Li3Cu(C6H4O3N)4·4H2O in P1 | r2SCAN | ion-clamped dielectric constant (r²SCAN) 3.08
AgNaO$_4$Sc$_2$ in P-3m1 | r2SCAN+rVV10, without spin-orbit coupling, averaged at 300 K, over all directions | average effective mass of holes 2.79 m₀